Simulation summary

crystal & space group & system & theory & remark & result \\
\hline
Ga–N bond cleavage in Ga(OH)$_{2}$(H$_{2}$O)-NHGa(OH)$_{2}$(H$_{2}$O) (a cluster model of GaN) by HF in aqueous solution & - & plus 3 explicit H2O, etchant conc. 1 M, route beginning with attachment of the incoming group to the metal & ωB97M-V/C-PCM//B3LYP-D4 & this method missed its lab check; includes the metal's uptake of water; the metal may hold too few waters; forms with a further bridge, which can be much lower, were left out & relative Gibbs energy of the pre-reactive complex (25 °C, separated reactants as zero) -5.1 kJ/mol; free energy of TS1 (Ga–F formation with H transfer) relative to the isolated reactants at 25 °C 10.2 kJ/mol; ΔG of the intermediate vs. separated reactants (bond intact, new ligand other than H2O on the metal, 25 °C) -24.7 kJ/mol; ΔG of TS2 vs. separated reactants (Ga–N cleavage, 25 °C) 11.4 kJ/mol; Gibbs energy ΔG of the post-reactive complex relative to the reactants at infinite separation (25 °C) -45.5 kJ/mol \\
polar orthorhombic HfO$_{2}$ doped with 6.25% Ce (cation-site basis), dopant-ordered by filling adjacent cation planes perpendicular to the Pca2_1 c axis in turn & - & zero stress, Hf$_{30}$Ce$_{2}$O$_{64}$ supercell, homogeneous switching with the polar and spacer layers exchanging roles & DFT-LDA & the same calculation in r2SCAN+rVV10 missed its lab check; another path to the same state is lower; real films switch at far lower fields & intrinsic switching field from the maximum slope of the energy path, forward 20.1 MV/cm; intrinsic coercive field from the maximum slope of the switching path, backward 20.4 MV/cm \\
three-step thermal ALD of CoSi$_{2}$ with Co(CO)$_{3}$(NO), SiH$_{4}$ and H$_{2}$ pulses, in that order, on Si-terminated CoSi$_{2}$(111) & - & doses: 10 Pa for 2 s then 100 Pa for 10 s then 100 Pa for 10 s, with 5 s purges & a mean-field microkinetic model on r²SCAN+rVV10//rev-vdW-DF2 (worse than guessing on published processes) & this model missed its lab check; the model has no sink for the precursor's carbon, so any that stays limits growth; no growth of CoSi2, with solid SiO2 favoured; that may be false, as this functional puts deposition too far uphill & net Co deposition per ALD cycle at 100 °C 0.00 atoms/nm²; net Si deposition per ALD cycle at 100 °C 0.00 atoms/nm² \\
polar orthorhombic (Pca21) HfO2 with Ga on 12.5% of the cation sites and Nb on 12.5% of the cation sites & - & stress-free, one quasi-random Hf24Ga4Nb4O64 cell, lowest unconstrained path found for polarization reversal in 32 formula units & r²SCAN+rVV10 & not checked against measurements; the saddle is unconfirmed & ferroelectric switching energy barrier 12.8 meV per formula unit \\
low-density a-InGaZnO$_{4}$ (ρ = 4.75 g/cm³) & - & O atom (bonded to 3 In and 1 Zn; 2.93 Å from the defect) at an O vacancy holding one H (charge +1; as H on metal; the missing O was bonded to 2 In and 1 Ga; nearest metals Ga at 1.8 Å, In at 2.3 Å, In at 2.7 Å, Zn at 3.2 Å and In at 3.5 Å) & LAK on r²SCAN geometries & such values missed their lab check; a learned potential made the glass & oxygen-17 quadrupolar coupling C_Q 2.06 MHz \\
molybdenum iodide (MoI$_{4}$) & Cmc2$_{1}$ & - & optB88-vdW//rev-vdW-DF2 & not checked against measurements; open d shells are described poorly without a U & heat of formation (from solid Mo and I₂ gas) -0.6 eV atom⁻¹ \\
Mo & Im$\bar{3}$m & isolated [111] wire in vacuum, 1.18 nm in diameter,, 19 atoms/cell & r2SCAN meta-GGA & - & g(E$_{F}$), electronic density of states per atom at the Fermi level 0.934 states/(eV atom) \\
monoclinic HfO$_{2}$ & P2$_{1}$/c & Co interstitial, overall spin moment 1 μB when the defect charge is -2, 0 μB when it is -3 & r2SCAN meta-GGA & one charge is never the lowest (negative U); may be a broken-symmetry spin state; the host also self-traps holes; such energies were too low in their lab check & E$_{em}$^vert (h⁺ capture, initial q = -3) 3.39 eV \\
non-crystalline In–Ga–Zn oxide with [In]:[Ga]:[Zn] = 1:3:2 & - & O atom (neighbours Ga at 1.94 Å (which has 4 O), Ga at 1.94 Å (4 O), Zn at 2.11 Å (4 O), In at 2.24 Å (5 O); 3.72 Å from the defect) at an O vacancy (charge +2; the missing O was bonded to 2 In, 1 Ga and 1 Zn; nearest metals Ga at 2.1 Å, In at 2.3 Å, Zn at 2.5 Å, In at 2.7 Å and Ga at 3.6 Å), broadened by 1 eV, energy scale aligned to the experimental peak of ZnO & r²SCAN with a full core hole & not checked against measurements; a learned potential made the glass; includes a lasting rearrangement of the glass & X-ray absorption cross-section σ at O K-edge peak 1 of 2 1.27 Mb; oxygen K-edge photoabsorption cross section at peak 2 of 2 0.43 Mb \\
Si & - & Cu interstitial, at the energy minimum of the migration path & DFT (PBEsol) & the same calculation in r2SCAN missed its lab check & elastic dipole P at charge +1, Fermi level at the valence band maximum, with P$_{ij}$ = P δ$_{ij}$ (positive for expansion of the host) 3.1 eV \\
reaction Si3H8* → SiH3SiHSiH3* + H* on Ru/Si-terminated CsCl-type RuSi(110) precovered with 1.2 dmbd per nm² & - & 1.7 nm² cell, dmbd: 2,3-dimethylbutadiene & r²SCAN+rVV10//rev-vdW-DF2 & the same calculation in rev-vdW-DF2 missed its lab check on clean surfaces' barriers; the surface itself rearranges & transition-state energy referenced to the vapour-phase reactant -3.25 eV \\
non-crystalline In–Ga–Zn oxide with [In]:[Ga]:[Zn] = 1:3:6 & - & O atom (neighbours Ga at 1.83 Å (which has 4 O), Zn at 1.89 Å (4 O), Zn at 1.95 Å (4 O)), defect-free, melt-quenched sample 2 & r²SCAN ΔSCF & not checked against measurements; a learned potential made the glass & E$_{B}$(O 1s) − ⟨E$_{B}$(O 1s, defect-free film)⟩ -0.20 eV \\
reaction NH* + O* → OH* + N* on Mo/N-terminated β-Mo2N(001) & - & - & rev-vdW-DF2 & this method missed its lab check; the barrier may be too low, as DFT didn't follow the whole path; a much lower path may exist & E$_{a}$ relative to separately adsorbed reactants 1.31 eV \\
clean W(110) surface & - & reaction [C2H5O]* + Hf(NEtMe)4 → NEtMe* + [C2H5O]Hf(NEtMe)3 (Hf(NEtMe)4 = tetrakis(ethylmethylamido)hafnium) at a full inhibitor layer of ethanol (bound by EtOH → C2H5O* + ½ H2; 6.7 per nm²), less one molecule per cell,, in-plane cell area 1.48 nm² & r²SCAN+rVV10 & not checked against measurements; an inhibitor lifts off the surface, over an unknown barrier; from a constrained structure, not a true saddle; the reference layer relaxed to a lower form & E$_{TS}$ − E(separated reactants) 2.49 eV; reaction barrier from the adsorbed state 3.33 eV \\
gallium nitride (GaN) & - & Cl interstitial, at the energy minimum of the migration path & DFT (PBEsol) & a rival form or path lies close; not checked against measurements & P$_{min}$ (q = +1, E$_{F}$ at VBM), lowest principal value of the elastic dipole tensor P$_{ij}$ (P > 0 for expansion) 14.4 eV; middle of the three eigenvalues of the elastic dipole P, charge state q = +1, Fermi level pinned at the VBM, P > 0 for expansion 20.5 eV; highest principal component of the elastic dipole tensor, P$_{max}$ (charge state +1, Fermi level at the valence band maximum, positive for expansion of the host) 31.3 eV \\
aluminum-doped silicon (Fd-3m) with a substitutional dopant concentration of 9.2×10²⁰ cm⁻³ (1.85 at.%) & - & periodically doped with neutral impurities, r2SCAN cell parameters from before doping & r2SCAN meta-GGA & - & average relative lattice constant change expected on relaxing the supercell 0.168 %; doping-induced linear strain coefficient β (ε = βN) 1.83 Å³ \\